Within r²SCAN+rVV10, Se2 Y3 (space group R-3m) is found to have a density of states at the Fermi level of 0.49 per eV per atom.

Within r²SCAN, Al1 Pt1 Sc2 (space group P4/mmm) is found to have a density of states at the Fermi level of 0.34 per eV per atom.

Y2Co3Ni (space group R-3m) was studied in r²SCAN, where its density of states at the Fermi level equals 0.30 per eV per atom.

In1 Sn1 (space group Cmmm) was studied in r²SCAN, where its density of states at the Fermi level equals 0.48 per eV per atom.

Within r²SCAN, Ce4 Pt3 Ru1 (space group Pmm2) is found to have a density of states at the Fermi level of 1.64 per eV per atom.

Within r²SCAN, AgGaAl (space group I4mm) is found to have a density of states at the Fermi level of 0.36 per eV per atom.

Within r²SCAN, Hf3 Mn8 Sc1 (space group Cm) is found to have a density of states at the Fermi level of 0.64 per eV per atom.

Co12 P7 V2 (space group P-6) was studied in r²SCAN, where its density of states at the Fermi level equals 0.23 per eV per atom.

Within r²SCAN, Au5 Ba2 Ga1 (space group I4mm) is found to have a density of states at the Fermi level of 0.38 per eV per atom.

Mo1 Pt4 Rh4 (space group I4/mmm) was studied in r²SCAN, where its density of states at the Fermi level equals 0.93 per eV per atom.

Within r²SCAN, Gd4RuCd (space group F-43m) is found to have a density of states at the Fermi level of 0.71 per eV per atom.

Within r²SCAN, Ga1 Ta2 Zr1 (space group Cmcm) is found to have a density of states at the Fermi level of 0.85 per eV per atom.

Hf1 Se1 (space group P-6m2) was studied in r²SCAN, where its density of states at the Fermi level equals 0.063 per eV per atom.

Within r²SCAN, Ga1 In1 Pt5 (space group P4/mmm) is found to have a density of states at the Fermi level of 0.63 per eV per atom.

Ag4 Ca1 Y3 (space group P4/mmm) was studied in r²SCAN, where its density of states at the Fermi level equals 0.60 per eV per atom.

Au5 La4 Y1 (space group P4/mmm) was studied in r²SCAN, where its density of states at the Fermi level equals 0.72 per eV per atom.